* K-phase NO$_{2}$SiY (space group C2/c, No. 15), Mg replacing Y, site 4e at 0 0.01 0.25: r²SCAN with HSE06 band edges (remark: further charges may be stable; By its imaginary polar vibration the perfect crystal would distort at 0 K, and these numbers are for the undistorted form) (−1/0) acceptor level above the valence band 1.53 eV, (−1/0) acceptor level below the conduction band 4.24 eV